{"compound": "Sc2AlN3", "space_group": "P-3m1", "system": "(10-10) surface, 10.8 Å film", "method": "PBE", "IP [eV]": 3.94}
{"compound": "MoTi (010)", "space_group": "Cmmm, #65", "system": "9.3-Å-thick slab", "method": "r2SCAN", "density of states N(E) averaged over approximately EF ± 0.2 eV [states/eV per atom]": 1.147}
{"compound": "Ni2P2As3F3", "space_group": "Cm, #8", "method": "LDA", "remark": "doubtful", "density of states N(E) averaged over approximately EF ± 0.2 eV [states/eV per atom]": 0.254}
{"compound": "CuSe (110)", "space_group": "F-43m, #216", "system": "5.7-Å-thick slab", "method": "PBEsol", "surface energy [J/m2]": 0.58}
{"compound": "MgCdCl2Br2", "space_group": "Cm", "method": "PBE+D3(BJ)", "direction-averaged hole mass mh (harmonic mean) [m₀]": 1.134}
{"compound": "CrCuS2", "space_group": "R3m, #160", "system": "Ni substitutional on Cr, on 1 of 7 sublattice sites", "method": "r2SCAN+rVV10", "remark": "doubtful: the moment doesn't fit the electron count, so bands are partly filled on this k-mesh", "cell spin magnetic moment [μ_B]": 19.15, "largest local spin magnetic moment μ_spin [μ_B]": 2.739}
{"compound": "Hf2ZrN4", "space_group": "R3m, #160", "system": "O substitutional on N (site 3 of 4), 12.5% O substitution", "method": "PBEsol", "computed maximum bandgap in the neighbourhood of the Fermi energy [eV]": 0.778, "computed energy separation between the highest filled and lowest empty states [eV]": 0.000}
{"compound": "NbAlN2Br2", "space_group": "Pm, #6", "system": "two-dimensional (2D) nanosheet, 1 monolayer", "method": "LDA", "remark": "doubtful", "IP [eV]": 5.80}